First-principles data

- trigonal Au₃Ag₇Al (space group #143), neutral silver vacancy defect (VAg) (next to 9 Ag and 3 Au), 33-atom cell: DFT (r2SCAN) mean radial displacement of the defect's first coordination shell (positive outward) -0.048 angstrom, maximum host-atom displacement 0.069 angstrom
- tetragonal V₃Au₂ (space group #139), neutral vanadium vacancy defect (Va_V) (8-fold site), 25-atom cell: DFT (r2SCAN) mean radial displacement of the defect's first coordination shell (positive outward) -0.074 angstrom, maximum host-atom displacement 0.081 angstrom